With HSE, we obtain for a substitutional Ti impurity at the Cd site in greenockite (cadmium sulfide) (remark: less sure for a partly filled d or f shell; this method missed its lab check) a double donor level (+/2+) above Ev of 0.79 eV, a double donor level (+/2+) below Ec of 1.44 eV, a donor level (0/+) above Ev of 1.91 eV and a donor level (0/+) below Ec of 0.31 eV.
Calculations on a substitutional Ga impurity at the In site in ordered In0.75Al0.25As [P-43m] (ordered alloy, chemical potentials referenced to the elemental phases) with r2SCAN+rVV10 with HSE06 band edges (remark: not checked against measurements) yield a formation energy with the Fermi level at midgap of -0.06 eV and a most stable charge state with the Fermi level at midgap of 0.00 e.